## GeS2 [Fdd2], Ir substituting for Ge (site 1 of 2), 16.7% Ir
B3LYP results
calculated largest energy gap near the Fermi level: 1.592 eV
calculated E_LUMO − E_HOMO: 1.592 eV
net spin magnetisation per cell: 1 μ_B
highest spin moment of any atom: 0.447 μ_B
experiment: undoped GeS2 (phase not stated): band gap = 3.4 eV

## Tl4InBr5 [I4/m], (110) surface, 14.6 Å film
r²SCAN results
VBM depth below vacuum: 5.13 eV

## Cd2GeSe4 [I-42m], (101) surface plane, 21.0 Å slab
r²SCAN results
electron affinity: 4.33 eV

## ZrAuGa [F-43m]
PBEsol results
longitudinal acoustic velocity (polycrystalline average): 4.510 km/s
isotropic aggregate VS: 2.308 km/s
Debye temperature from elastic constants: 283.2 K

## cubic Laves phase HfCo2, Ni dopant on a Co site, 1 of 16 replaced
r²SCAN results
DOS within ~0.4 eV of EF: 0.799 states/eV per atom
degree of spin polarisation around EF: -31.72 %
net spin magnetisation per cell: 14.94 μ_B
highest spin moment of any atom: 1.322 μ_B

## Mn2Ir2Ni5 [C2/m]
PBEsol results
reflectivity at 589 nm: 71.40 %
index of refraction at 589 nm: 3.170
Im(ñ) at 589 nm: 5.191
index of refraction at 193 nm: 1.212
Im(ñ) at 193 nm: 1.909

## YPd2Sn [P63/mmc], (10-10) surface plane, 7.8 Å slab
mBEEF results
remark: doubtful: it includes the strain energy of another functional's geometry
γ_surf: 1.46 J/m^2

## CuSiAsS [R3m], (11-20) surface plane, 9.4 Å slab
PBEsol results
VBM depth below vacuum: 5.11 eV

## BaSrIn, film, in (110) orientation,, approx. thickness 14 Å, La instead of the outermost Ba
PBEsol results
work function: 2.98 eV

## La3Ni2Si3 [Cmcm], (010) surface plane, 10.9 Å slab
r²SCAN results
DOS within ~0.2 eV of EF: 0.588 states/eV per atom

## Ti2CoPdGe2 [Amm2], Cu dopant on a Co site (next to 4 Ge, 2 Pd and 6 Ti), 1 of 6 replaced
r²SCAN results
DOS within ~0.4 eV of EF: 0.571 states/eV per atom
degree of spin polarisation around EF: 0.85 %
net spin magnetisation per cell: 7.297 μ_B
highest spin moment of any atom: 1.466 μ_B

## Sn4Ge4Se3STe4 [Cm]
rev-vdW-DF2 results
remark: doubtful: the gap is so narrow that the bands may be inverted
conduction-band effective mass: 0.21 m_0

## YZnAsO [R-3m]
r²SCAN+D3(BJ)-ATM results
remark: doubtful
conduction-band effective mass: 0.37 m_0

## VMoN2 [P-6m2]
HSE06 results
remark: doubtful: it includes the strain energy of another functional's geometry
E_form: -0.80 eV/atom

## RuZn2Si [P63/mmc], (10-10) surface plane, 10.3 Å slab
LDA results
remark: doubtful
DOS within ~0.2 eV of EF: 0.441 states/eV per atom

## Hf4NbCN4 [R3m], neutral vacancy on the Hf sublattice (site 1 of 4), cell size N_atoms = 30
r²SCAN results
DOS within ~0.4 eV of EF: 0.234 states/eV per atom

## LaYFe2CGe2 [Cm]
PET-OMat-S (machine-learned potential) results
volume: 17.3 Å³/atom

## B20 PdAl, Zn dopant on an Al site, 1 of 16 replaced
HSEsol results
DOS within ~0.4 eV of EF: 0.260 states/eV per atom

## Sc2RuZn2 [I4/mmm], (101) surface, 6.3 Å film
HSE12s results
remark: doubtful: it includes the strain energy of another functional's geometry
γ_surf: 1.80 J/m^2

## LaTaO4 [Cmc21], (110) surface, 11.4 Å film
PBEsol results
γ_surf: 0.89 J/m^2

## TaMnPt2 [I4/mmm], (100) surface plane, 7.7 Å slab
PET-OMat-S (machine-learned potential) results
γ_surf: 2.26 J/m^2

## Rb2ThAg2Se4 [C2/m], neutral vacancy on the Ag sublattice, 27-atom supercell, referenced to the pure elements
HSE06 results
remark: doubtful: it includes the strain energy of another functional's geometry
E_form: 1.51 eV

## SrAuBi [P63mc], neutral Au vacancy, 24-atom cell
r²SCAN results
calculated E_LUMO − E_HOMO: 0.000 eV

## Cd4La3GdPd8 [R-3m]
r²SCAN results
DOS within ~0.4 eV of EF: 0.450 states/eV per atom
degree of spin polarisation around EF: 0.48 %
highest spin moment of any atom: 6.843 μ_B

## LaRuSn [C2/m], (001) surface plane, 5.0 Å slab
HSE06 results
remark: doubtful
calculated VBM–CBM gap: 0.20 eV

## In2AlAs3 [Cmc21], (110) surface plane, 8.2 Å slab
PBEsol results
γ_surf: 0.55 J/m^2

## Ac4CoCl5 [Immm], (100) surface plane, 4.0 Å slab
HSE06 results
calculated min. direct gap: 0.381 eV

## NbMoSi2C4 [P3m1], P substituting for Si (site 1 of 2), 1 in 8
LDA results
DOS within ~0.4 eV of EF: 0.466 states/eV per atom

## MgCdSSe [Pmn21], (100) surface, 6.2 Å film
PBEsol results
electron affinity: 3.67 eV

## SrMgAg [P4/nmm], (100) surface plane, 9.1 Å slab
PBEsol results
DOS within ~0.2 eV of EF: 0.575 states/eV per atom

## ScNbGe [I4/mmm], (001) surface, 14.8 Å film
HSE06 results
work function: 2.87 eV

## LiMgCl2Br [P21/m]
r²SCAN results
length of lattice vector a: 6.504 angstrom
b: 3.792 angstrom
length of lattice vector c: 9.448 angstrom